Calculated properties

| Crystal | Symmetry | Theory | Density of states within about 0.2 eV of the Fermi level [states/eV per atom] |
|---|---|---|---|
| Ce2Co2SiGeH2 | P4mm | SCAN+rVV10 | 0.776 |
| Mg2Sn2Se3Te | Amm2 | r²SCAN+rVV10 | 0.014 |